Computed values

Sc4AgAl3 in Pmmm / r²SCAN / mean Bader charge on scandium atoms: 1.37 e / mean Bader charge on silver atoms: -1.52 e / mean Bader charge on aluminum atoms: -1.32 e
VFe2Pt in P4/mmm / r²SCAN / total magnetic moment per atom: 0.71 μB per atom